{"formula": "amorphous Ga-Zn-O with Ga:Zn = 1:2", "case": "Zn atom (bonded to 4 O; 3.84 Å from the defect) at an O vacancy (charge +2; the missing O was bonded to 1 Ga and 2 Zn; nearest metals Zn at 2.5 Å, Zn at 2.5 Å, Ga at 2.9 Å, Ga at 3.1 Å and Ga at 3.4 Å)", "xc": "r²SCAN", "remark": "not checked against measurements; a learned potential made the glass; includes a lasting rearrangement of the glass; without the cell's charged background, about 0.2 eV higher per unit of positive charge; with the core hole its sign may differ", "initial-state Zn 1s binding-energy shift (relative to its element's mean in the defect-free film) [eV]": -0.11, "initial-state Zn 1s binding-energy shift (relative to the same atom without the defect) [eV]": 0.12}
{"formula": "caesium-I", "case": "at the r2SCAN equilibrium geometry", "xc": "LAK + Boltzmann transport with a constant mean free path", "remark": "the same calculation in r2SCAN missed its lab check", "apparent carrier density from the size of the mean Hall coefficient at 295 K [×10²² cm⁻³]": 0.817, "Hall mobility at 295 K per nm of mean free path [cm²/(V s)]": 2.43}
{"formula": "reaction of adsorbed H2 with adsorbed Br to give adsorbed HBr and adsorbed H on the (100) surface of TiN terminated by both N and Ti", "xc": "r²SCAN+rVV10//rev-vdW-DF2", "remark": "the same calculation in rev-vdW-DF2 missed its lab check; freeing the products takes more than this barrier; a reactant or product has no intact minimum", "activation barrier from the separately adsorbed reactants [eV]": 1.98}
{"formula": "indium gallium zinc oxide", "sg": "P2/m", "case": "platinum at the gallium position, Ga and Zn ordered in rows, charge +2, spin 1/2, about C1 symmetry, nucleus: Ga with 5 O at 1.85 to 2.17 Å, 3.45 Å from the atom with the most spin", "xc": "PBEsol on HSE06 geometries", "remark": "the isotropic part lacks core polarization", "isotropic ⁶⁹Ga hyperfine coupling a [MHz]": 47.8, "axial ⁶⁹Ga hyperfine coupling b (A∥ = a + 2b) [MHz]": 7.16}
{"formula": "dissociative electron attachment to gas-phase GeH(NH2)3 producing GeH(NH2)2⁻ and NH2", "xc": "CCSD(T)//ωB97X-D3(BJ)", "remark": "not checked against measurements", "thermochemical threshold energy at 0 K [eV]": 2.33}
{"formula": "Ce-doped polar orthorhombic Hf0.5Zr0.5O2 (Pca2₁) with Ce on 6.25% of cation sites", "case": "0% biaxially strained (111) film, disorder represented by a single Hf15Zr15Ce2O64 SQS, concerted polarization flip, polar and spacer layers exchanging roles", "xc": "r²SCAN+rVV10", "volume per cation site (at the transition state) [Å³]": 33.98, "calculated band gap (at the transition state) [eV]": 2.6}
{"formula": "TiO2 in the rutile structure with Y on 1 of the Ti sites and F on 1 of the O sites in 16 formula units", "case": "lowest-energy configuration found, relaxed to zero stress, space group Cm", "xc": "DD-PBE0 on r²SCAN+rVV10 geometries", "remark": "not checked against measurements; the rutile cell can't hold a distortion that may lower it", "calculated band gap [eV]": 3.2}
{"formula": "wurtzite aluminium nitride", "sg": "P63mc", "case": "missing nitrogen atom complexed with oxygen at the nitrogen position, charge +1, spin 1/2, about Cs symmetry, nucleus: Al with 3 N at 1.88 to 1.92 Å, 2.92 Å from the atom with the most spin", "xc": "HSE", "remark": "the isotropic part lacks core polarization", "isotropic ²⁷Al hyperfine coupling a [MHz]": 32.1, "axial ²⁷Al hyperfine coupling b (A∥ = a + 2b) [MHz]": 8.43}
{"formula": "pristine CoSi2(111) terminated by a complete Si–Co–Si triple layer", "case": "C atom (bonded to H, C and S, and to Si of the surface; one of 2 alike) of intact adsorbed thiophene, surface coverage 0.91 nm⁻²", "xc": "PBEsol ΔSCF on r²SCAN+rVV10 geometries", "remark": "its lab check passed, but had no case like this", "core-level C 1s binding energy (from the Fermi level, calibrated to one measured line) [eV]": 284.64}
{"formula": "perovskite SrTiO3 with 1 Zr for Ti in 4 formula units", "case": "(001) film clamped to the lattice of SrVO3, space group P4, pseudocubic axes a ≤ b", "xc": "GGA-PBEsol", "remark": "the same calculation in r2SCAN+rVV10 missed its lab check; for one orientation of the dopants; the cell is polar, so this may be a frozen ferroelectric's response; r2SCAN+rVV10 missed a lab check of how strain shifts anatase's soft mode; omits the quantum motion that keeps real SrTiO3 non-polar", "soft-mode frequency along a [cm-1]": 142, "soft-mode frequency along b [cm-1]": 142, "soft-mode frequency along c [cm-1]": 131, "soft-mode share of the ionic permittivity along a": 0.22, "soft-mode share of the ionic permittivity along b": 0.22, "soft-mode share of the ionic permittivity along c": 0.15}
{"formula": "Ni2LaSi", "sg": "R-3m", "case": "at the r2SCAN equilibrium geometry", "xc": "LAK", "product ρλ of resistivity and mean free path (constant mean free path, along a) [×10⁻¹⁶ Ω m²]": 9.27, "product ρλ of resistivity and mean free path (constant mean free path, along c) [×10⁻¹⁶ Ω m²]": 26.2, "product ρλ of resistivity and mean free path (constant mean free path, from the conductivity's mean over directions) [×10⁻¹⁶ Ω m²]": 11.8}
{"formula": "zinc-blende boron nitride", "case": "arsenic interstitial defect", "xc": "r²SCAN with HSE06 band edges", "remark": "a lower state may be missing; not converged with the cell's size; the host's gap may be too narrow; the guest may have taken a host atom's site", "transition level above valence band (+1/0) [eV]": 3.00, "transition level below conduction band (+1/0) [eV]": 2.79, "transition level above valence band (0/-1) [eV]": 3.31, "transition level below conduction band (0/-1) [eV]": 2.48}
{"formula": "amorphous Al2O3 with 7.2×10¹⁴ OH/cm²", "case": "inhibitor layer of (dimethylamino)dimethyl(3,3,3-trifluoropropyl)silane (bound by SiMe2(C2H4CF3)(NMe2) + H* → SiC5H10F3* + C2H7N), in-plane cell area 1.11 nm²", "xc": "HSE06-D3(BJ)//r²SCAN+rVV10", "remark": "r2SCAN+rVV10 missed its lab check on layers' densities and losses; one patch of a glass that a learned potential made; the slab has a lower form", "reaction energy per added molecule (from 0 to 0.9 per nm²) [eV]": -1.27, "reaction energy per added molecule (from 0.9 to 1.8 per nm²) [eV]": -1.42, "reaction energy per added molecule (from 1.8 to 2.7 per nm²) [eV]": -0.88}
{"formula": "α-cristobalite SiO2(101) slab bearing 4.9 single silanols (≡Si-OH) per square nanometer of surface", "case": "band of the twist of SiH2 bonded to I and O (mixed with the rock of SiH2 bonded to I and O; one mode per cell) at the reacting site after the step O-H* + SiH2I2 → O-SiH2I* + HI, 1.6 nm² per periodic cell", "xc": "rev-vdW-DF2", "remark": "not checked against measurements; the product may have lower forms", "infrared intensity (per cell, field normal to the surface) [km/mol]": 8.1}
{"formula": "wurtzite gallium mononitride", "case": "oxygen at the nitrogen position complexed with germanium at the gallium position, lowest-energy structure taken separately for each charge", "xc": "HSE", "remark": "the pair may not be bound; its two charges lie on unlike sites or axes; not checked against measurements", "transition level above the valence band top at a hydrostatic volume change of -1.5% (+2/0) [eV]": 2.659, "transition level above the valence band top at a hydrostatic volume change of +1.5% (+2/0) [eV]": 2.598, "transition level above the valence band top at -2% biaxial strain in the (001) plane (+2/0) [eV]": 2.641, "transition level above the valence band top at +2% biaxial strain in the (001) plane (+2/0) [eV]": 2.444, "transition level above the valence band top at -1% strain under uniaxial stress along [100] in the most favourable orientation (+2/0) [eV]": 2.567, "transition level above the valence band top at +1% strain under uniaxial stress along [100] in the most favourable orientation (+2/0) [eV]": 2.570}
{"formula": "RhF6* + AlH3* → RhF5* + AlH3F* on RhAl(110) (Al/Rh termination)", "xc": "r²SCAN+rVV10//rev-vdW-DF2", "remark": "this method puts whole depositions too far uphill", "reaction energy (each species adsorbed separately) [eV]": -4.54}